Simulation summary

Formula; Symmetry; Functional; Volume [Å³ per atom]
Cu₂B₃N₃I₂; P321, trigonal; r2SCAN; 18.0